First-principles data

1. Rb5NbS4Cl2 (Amm2): r2SCAN+rVV10 shortest Nb–S distance 2.27 Å, shortest Rb–S distance 3.21 Å, shortest Rb–Cl distance 3.24 Å
2. Bi4EuSr (Amm2): r2SCAN+rVV10 nearest-neighbour Bi–Bi distance 3.15 Å, shortest Eu–Bi distance 3.37 Å, shortest Sr–Bi distance 3.43 Å
3. Al5Co2MnHf2 (P4/mbm): DFT-r2SCAN shortest Co–Al distance 2.44 Å, shortest Hf–Co distance 2.57 Å, shortest Mn–Al distance 2.76 Å
4. PdBaF5 (P-1): DFT-r2SCAN shortest Pd–F distance 1.92 Å, shortest Ba–F distance 2.70 Å
5. Ga2MgSc3 (P4/mmm): DFT-r2SCAN shortest Sc–Ga distance 2.88 Å, shortest Sc–Mg distance 3.06 Å
6. In9Ag2Sr3 (Immm): DFT-r2SCAN nearest-neighbour In–In distance 2.90 Å, shortest Ag–In distance 2.91 Å, shortest Sr–Ag distance 3.43 Å, shortest Sr–In distance 3.46 Å
7. SrCaZrTiO6 (F-43m): DFT-r2SCAN shortest Ti–O distance 1.94 Å, shortest Zr–O distance 2.06 Å, shortest Ca–O distance 2.83 Å, shortest Sr–O distance 2.83 Å
8. BaZr(IO3)6 (P-1): DFT-r2SCAN shortest I–O distance 1.78 Å, shortest Zr–O distance 2.06 Å, shortest Ba–O distance 2.71 Å